First-principles data

orthorhombic AcRh2Sn [Cmcm], slab: large / r2SCAN meta-GGA / r2SCAN adsorption energy difference (H2O minus NH3): -0.010 eV